DFT results

trigonal Nb2 O9 Sr3 Ti1 (P-3m1) by GGA-PBEsol → a-axis length 5.625 Å, c-axis lattice parameter 6.896 Å